orthorhombic Mn5As4 (space group Cmc2_1, No. 36) / r²SCAN / largest atomic moment 4.00 μB / magnetisation 0.28 T / size of the spin polarisation at Fermi level 6 % / lead of parallel spins over the best other order -107 meV per magnetic atom
rhombohedral Ge5Te6 (space group R-3m, No. 166) / r2SCAN+rVV10 / exfoliation energy 22.3 meV/Å² / exfoliation energy without the dispersion term 5.88 meV/Å²
rhombohedral CdAlSbTe (space group R3m, No. 160) / an optimally tuned hybrid (PBE-based) / tuned share of exact exchange at short range 29.0 % / spread of the Wannier function that it's tuned on 4.02 Å²
orthorhombic HfNb2B4 (space group Immm, No. 71) / r²SCAN / density 8.99 g/cm³ / energy above competing phases 12 meV/atom / cohesive energy 7.21 eV/atom / states at Fermi level 0.14 per eV per atom
LaMgPd (space group P-62m), (11-20) surface / r²SCAN / surface energy 0.92 J/m2
Dy2O3 (space group P-3m1), Li on Dy's site / the study of a defect in DD-RSH-CAM (with r2SCAN's lattice and size correction) (remark: 4f levels left out) / defect's donor level by DD-RSH-CAM, below the conduction-band bottom 4.89 eV / defect's acceptor level by DD-RSH-CAM, above the valence-band top 2.28 eV / defect's deepest level by DD-RSH-CAM, from the nearer band edge 2.28 eV
orthorhombic Ba4As4Se11 (space group Pnnm, No. 58) / r2SCAN+rVV10 / net moment 0.00 μB/atom
orthorhombic ZnBeO2 (space group Pna2_1, No. 33) / HSE06 / computed least direct gap 4.78 eV / density 4.90 g/cm³ / energy above competing phases 35 meV/atom
cristobalite-type boron phosphate (space group I-4, No. 82) / r²SCAN / depth of the self-trapped hole's level 2.54 eV / hole self-trapping energy 1.014 eV
hexagonal ThMg15 (space group P-6m2, No. 187), Co at an interstitial site / r²SCAN / volume that one added Co atom takes up 9.0 Å³ / change of the cell's net moment with one Co atom added 0.00 μB
MAX-phase Hf2SnN, (20-23)-oriented surface / PBEsol / surface energy 1.56 J/m2
orthorhombic ordered Mg0.5Cd0.5Se (space group Pna2_1, No. 33), neutral Se vacancy defect / r2SCAN+rVV10 / change of the net moment by a vacancy 0.00 μB